KMo2O4 [P-1, #2] by r²SCAN -> shear modulus 32 GPa, E 87 GPa